Simulation summary

r2SCAN+D3(BJ) gives CTe2 (carbon ditelluride) (space group Cmce) an atomic volume of 34.2 Å^3/atom.
r2SCAN predicts that double perovskite Ca2LaNbO6 (under uniaxial strain of -0.5% in the [001] direction) has an atomic volume of 13.9 Å^3/atom.